Computed values

Crystal, Symmetry, System, Theory, Remark, Result
GaAs, F-43m, "Frank partial of vacancy type, Burgers vector 1/3⟨111⟩, line along ⟨110⟩, fault plane (111), lowest core structure found, dipole array with cores 18 Å apart", HSE06 on r²SCAN geometries, "not checked against measurements; a split core, whose energy depends on the cell", "line energy (core, elastic and stacking fault parts, mean of the As and Ga cores) 0.875 eV/Å"
SiC, P63mc, "Frank partial of vacancy type, 4H polytype, Burgers vector 1/4[0001], line along ⟨11-20⟩, fault plane (0001), lowest core structure found, dipole array with cores 16 Å apart", dielectric-dependent r²SCAN hybrid on r²SCAN geometries, "not checked against measurements; a split core, whose energy depends on the cell", "line energy (core, elastic and stacking fault parts, mean of the C and Si cores) 2.548 eV/Å"
BN, F-43m, "perfect 60° dislocation, Burgers vector 1/2⟨110⟩, line along ⟨110⟩, glide plane (111), lowest core structure found, dipole array with cores 12 Å apart", dielectric-dependent r²SCAN hybrid on r²SCAN geometries, not checked against measurements, "line energy (core and elastic parts, mean of the B and N cores) 3.740 eV/Å"
BAs, No. 216, "90° partial dislocation of Shockley type, Burgers vector 1/6⟨112⟩, line along ⟨110⟩, glide plane (111), core structure: glide set, with the double-period reconstruction, dipole array with cores 17 Å apart", dielectric-dependent r²SCAN hybrid on r²SCAN geometries, not checked against measurements, "line energy (core, elastic and stacking fault parts, mean of the As and B cores) 0.938 eV/Å"
Ag, No. 225, "edge dislocation with Burgers vector 1/2⟨110⟩, dislocation with b = 1/2⟨110⟩ lying along ⟨112⟩ in the (111) slip plane, periodic dipole model, 25 Å between cores", DFT-PBEsol, not checked against measurements, line energy (core and elastic parts) 0.463 eV/Å; prelogarithmic elastic factor 0.230 eV/Å; excess volume per unit length 3.5 Å³/Å
ZnSe, No. 216, "perfect dislocation of pure screw character, Burgers vector 1/2⟨110⟩, line along ⟨110⟩, core structure: shuffle set, in the middle of a six-membered ring, dipole array with cores 20 Å apart", dielectric-dependent r²SCAN hybrid on r²SCAN geometries, not checked against measurements, line energy (core and elastic parts) 0.569 eV/Å
Ta, No. 229, "screw dislocation with Burgers vector 1/2⟨111⟩, b = 1/2⟨111⟩, ξ ∥ ⟨111⟩, dipole configuration under periodic boundary conditions, core spacing 25 Å", RPBE on PBEsol geometries, not checked against measurements, line energy (core and elastic parts) 0.579 eV/Å
ZnTe, No. 216, "30° partial dislocation of Shockley type, Burgers vector 1/6⟨112⟩, line along ⟨110⟩, glide plane (111), core structure: glide set, unreconstructed, dipole array with cores 20 Å apart", HSE06 on r²SCAN geometries, not checked against measurements, "line energy (core, elastic and stacking fault parts, mean of the Te and Zn cores) 0.275 eV/Å"
Mo, Im-3m, "⟨100⟩ edge dislocation, Burgers vector ⟨100⟩, line along ⟨011⟩, glide plane (011), dipole array with cores 20 Å apart", r²SCAN on PBEsol geometries, not checked against measurements, line energy (core and elastic parts) 2.600 eV/Å
GaSb, No. 216, "60° perfect dislocation, Burgers vector 1/2⟨110⟩, line along ⟨110⟩, glide plane (111), core structure: glide set, with a 5/7 ring and a single period, dipole array with cores 21 Å apart", dielectric-dependent r²SCAN hybrid on r²SCAN geometries, not checked against measurements, "line energy (core and elastic parts, mean of the Ga and Sb cores) 0.786 eV/Å"
V, No. 229, "screw dislocation with Burgers vector 1/2⟨111⟩, b = 1/2⟨111⟩, ξ ∥ ⟨111⟩, dipole configuration under periodic boundary conditions, core spacing 22 Å", RPBE on PBEsol geometries, not checked against measurements, line energy (core and elastic parts) 0.369 eV/Å
CdTe, F-43m, "30° Shockley partial, Burgers vector 1/6⟨112⟩, line along ⟨110⟩, glide plane (111), core structure: glide set, unreconstructed, dipole array with cores 22 Å apart", HSE06 on r²SCAN geometries, not checked against measurements, "line energy (core, elastic and stacking fault parts, mean of the Cd and Te cores) 0.208 eV/Å"
ZnS, No. 216, "extrinsic Frank partial, b = 1/3⟨111⟩, line direction ⟨110⟩, stacking fault on (111), lowest-energy core structure found, dislocation dipole array with core separation 19 Å", HSE06 on r²SCAN geometries, not checked against measurements, "line energy (core, elastic and stacking fault parts, mean of the S and Zn cores) 1.041 eV/Å"
Ge, No. 227, "1/2⟨110⟩{001} edge dislocation, Burgers vector 1/2⟨110⟩, line along ⟨110⟩, glide plane (001), core structure: 5/7 ring, dipole array with cores 20 Å apart", HSE06 on r²SCAN geometries, "not checked against measurements; the cell has little or no gap, so it may not be converged; an electronic state is unsure; the crystal between the cell's cores is strongly sheared", line energy (core and elastic parts) 0.994 eV/Å
AlAs, F-43m, "90° Shockley partial, Burgers vector 1/6⟨112⟩, line along ⟨110⟩, glide plane (111), core structure: glide set, with the double-period reconstruction, dipole array with cores 20 Å apart", dielectric-dependent r²SCAN hybrid on r²SCAN geometries, not checked against measurements, "line energy (core, elastic and stacking fault parts, mean of the Al and As cores) 0.642 eV/Å"
InN, P63mc, "basal 30° Shockley partial, Burgers vector 1/3⟨1-100⟩, line along ⟨11-20⟩, glide plane (0001), core structure: glide set, unreconstructed, dipole array with cores 17 Å apart", LAK on r²SCAN geometries, "not checked against measurements; the cell has little or no gap, so it may not be converged", "line energy (core, elastic and stacking fault parts, mean of the In and N cores) 0.554 eV/Å"
AlP, No. 216, "60° perfect dislocation, Burgers vector 1/2⟨110⟩, line along ⟨110⟩, glide plane (111), core structure: glide set, with a 5/7 ring and a single period, dipole array with cores 19 Å apart", dielectric-dependent r²SCAN hybrid on r²SCAN geometries, not checked against measurements, "line energy (core and elastic parts, mean of the Al and P cores) 1.172 eV/Å"
Al, No. 225, "1/2⟨110⟩ dislocation of 60° character, dislocation with b = 1/2⟨110⟩ lying along ⟨110⟩ in the (111) slip plane, periodic dipole model, 24 Å between cores", DFT-PBEsol, not checked against measurements, line energy (core and elastic parts) 0.374 eV/Å; excess volume per unit length 4.1 Å³/Å
AlSb, No. 216, "90° partial dislocation of Shockley type, Burgers vector 1/6⟨112⟩, line along ⟨110⟩, glide plane (111), core structure: glide set, with the double-period reconstruction, dipole array with cores 21 Å apart", HSE06 on r²SCAN geometries, not checked against measurements, "line energy (core, elastic and stacking fault parts, mean of the Al and Sb cores) 0.458 eV/Å"
Ru, No. 194, "basal ⟨a⟩-type edge dislocation, slip vector 1/3⟨11-20⟩, slip plane (0001), line sense along ⟨1-100⟩, arrayed dipoles with a core-to-core spacing of 23 Å", DFT-PBEsol, not checked against measurements, line energy (core and elastic parts) 2.153 eV/Å; prelogarithmic elastic factor 1.017 eV/Å; excess volume per unit length 3.0 Å³/Å
GaN, No. 186, "threading screw dislocation (TSD), Burgers vector [0001], line along [0001], core structure: double 6 ring, with bonds between like atoms, dipole array with cores 19 Å apart", HSE06 on r²SCAN geometries, not checked against measurements, line energy (core and elastic parts) 3.678 eV/Å
AlN, P63mc, "threading edge (a-type) dislocation, Burgers vector 1/3⟨11-20⟩, line along [0001], glide plane (1-100), core structure: 5/7 ring, dipole array with cores 18 Å apart", dielectric-dependent r²SCAN hybrid on r²SCAN geometries, not checked against measurements, line energy (core and elastic parts) 3.091 eV/Å
ZnO, No. 186, "a+c mixed-character threading dislocation, Burgers vector 1/3⟨11-23⟩, line along [0001], glide plane (1-100), core structure: 5/7 ring, dipole array with cores 18 Å apart", dielectric-dependent r²SCAN hybrid on r²SCAN geometries, not checked against measurements, line energy (core and elastic parts) 1.919 eV/Å
BP, No. 216, "60° perfect dislocation, Burgers vector 1/2⟨110⟩, line along ⟨110⟩, glide plane (111), core structure: glide set, with a 5/7 ring and a single period, dipole array with cores 16 Å apart", HSE06 on r²SCAN geometries, "not checked against measurements; the cell has little or no gap, so it may not be converged; an electronic state is unsure", "line energy (core and elastic parts, mean of the B and P cores) 2.110 eV/Å"
C, Fd-3m, "90° Shockley partial, Burgers vector 1/6⟨112⟩, line along ⟨110⟩, glide plane (111), core structure: glide set, with the single-period reconstruction, dipole array with cores 12 Å apart", HSE06 on r²SCAN geometries, not checked against measurements, "line energy (core, elastic and stacking fault parts) 2.258 eV/Å"